Formula  Case  Theory  Highest occupied orbital energy E_HOMO of the unreacted slab (vacuum level at zero) [eV]  Vacuum-aligned lowest empty level of the slab before the surface reaction [eV]  Vacuum-referenced highest occupied level of the reacted slab once any volatile product has desorbed [eV]  Post-reaction slab LUMO (vs. vacuum, any volatile product removed) [eV]
low-cristobalite SiO₂(101) carrying 4.9 single (Q³) SiOH groups per 100 Å²  reaction O-H* + AlBr3 → O-AlBr2* + HBr (first ligand exchange), lateral cell size 1.63 nm²  r2SCAN+rVV10  -8.31  -1.59  -7.82  -1.95